First-principles data

Formula & Symmetry & Case & Method & Quadrupole coupling eQVzz/h of ²⁷Al [MHz] & Net spin on the atom (in its Voronoi cell) [electrons] \\
\hline
wurtzite AlN & P63mc & O on N's site next to Ti on Al's site, charge +1, spin 1/2, about Cs symmetry, nucleus: Al with 4 N at 1.89 to 1.90 Å, 3.18 Å from the atom with the most spin, mean of 2 alike & DD-PBE0 on HSE06 geometries & 1.28 & 0.004 \\
alpha-Al2O3 & R-3c & C on O's site next to Ga on Al's site, charge -1, spin 1/2, about C1 symmetry, nucleus: Al with 5 O at 1.87 to 2.08 Å and 1 C at 1.97 Å, 1.97 Å from the atom with the most spin & PBEsol on HSE06 geometries & -9.93 & 0.039 \\